Computed values

At the DFT-r2SCAN level, HSiBO3 in R3 shows a density of 0.87 g/cm³, an energy above competing phases of 73 meV/atom and a cohesive energy of 5.77 eV/atom.

At the r²SCAN+rVV10 level, TlHg2GaTe4 in I-42m, No. 121 shows a density of 7.66 g/cm³, an energy above competing phases of 93 meV/atom, a cohesive energy of 2.32 eV/atom and a states at Fermi level of 0.07 per eV per atom.

In the lab, K2Sn2O3 (rhombohedral, R-3m) shows a density of 3.98 g/cm³. According to DFT-PBE, K2Sn2O3 in I213, No. 199 has a density of 3.91 g/cm³ and a cohesive energy of 3.93 eV/atom.

According to DFT-r2SCAN, LiAlAsCl7 in P63mc, No. 186 has a density of 2.03 g/cm³, an energy above competing phases of 37 meV/atom and a cohesive energy of 3.16 eV/atom.

At the DFT-r2SCAN level, Rb3Na2Y5O10 in P-1, No. 2 shows a density of 4.63 g/cm³ and a cohesive energy of 5.61 eV/atom.

At the DFT-r2SCAN level, CsLi2TlCl4 in I422, No. 97 shows a density of 3.87 g/cm³, an energy above competing phases of 72 meV/atom and a cohesive energy of 3.22 eV/atom.

According to DFT-r2SCAN, LiIrPtGa4 in P4/mmm, No. 123 has a density of 10.46 g/cm³, a cohesive energy of 4.24 eV/atom and a states at Fermi level of 0.365 per eV per atom.

According to DFT-r2SCAN, CrV2O5 in C2/c, No. 15 has a density of 4.83 g/cm³, a cohesive energy of 5.97 eV/atom and a states at Fermi level of 0.37 per eV per atom.

At the r²SCAN+rVV10 level, Li15Gd2Cu3 in P4/mmm, No. 123 shows a density of 2.54 g/cm³, an energy above competing phases of 41 meV/atom, a cohesive energy of 2.27 eV/atom and a states at Fermi level of 0.45 per eV per atom.

At the r²SCAN+D3 level, IrTeI in P21/m, No. 11 shows a density of 8.88 g/cm³ and an energy above competing phases of 43 meV/atom.

At the DFT-r2SCAN level, YVB4 in Cmmm, No. 65 shows a density of 5.07 g/cm³, an energy above competing phases of -15 meV/atom, a cohesive energy of 6.36 eV/atom and a states at Fermi level of 0.18 per eV per atom.

According to DFT-r2SCAN, BaLaNbVO6 in C2/m, No. 12 has a density of 6.56 g/cm³ and a cohesive energy of 6.62 eV/atom.

At the DFT-r2SCAN level, CsBaAlF6 in R-3m, No. 166 shows a density of 4.67 g/cm³, an energy above competing phases of -9 meV/atom and a cohesive energy of 5.14 eV/atom.

According to DFT-r2SCAN, V2BP in P63/mmc has a density of 5.20 g/cm³, an energy above competing phases of 168 meV/atom, a cohesive energy of 5.48 eV/atom and a states at Fermi level of 0.38 per eV per atom.

At the vdW-DF2 level, bromine mononitrate (NO3Br) in Cmc21, No. 36 shows a density of 2.65 g/cm³.

At the DFT-PBE level, YCuIn in P-62m, No. 189 shows a density of 6.94 g/cm³, an energy above competing phases of -34 meV/atom, a cohesive energy of 3.78 eV/atom and a states at Fermi level of 0.416 per eV per atom.